CaNi₃Si₂ (space group C2/m) by r2SCAN => states at the Fermi level 0.59 per eV per atom
Sr3Pd2Sb3 (space group Cmcm) by r2SCAN+rVV10 => bulk modulus 60 GPa